Computed values

At the DFT-LDA level, a 2D slab of ordered GeS0.5Se0.5 shows an ionization energy of 4.48 eV. According to r²SCAN, CuGaTeS (space group Cc) (-1% biaxial strain in the (001) plane) has a theoretical E_g^dir of 0.969 eV. According to GGA-PBEsol, MgHgS2 (space group Pmc21) has a K_0 of 58 GPa. According to PET-OMat-S (machine-learned potential), In2AlGa2P4As (space group Cm) (+2.4% uniaxial strain along [100], other dimensions held) has a strain energy per atom of 5.294 meV/atom and a uniaxial normal stress (compression negative) of 2.945 GPa.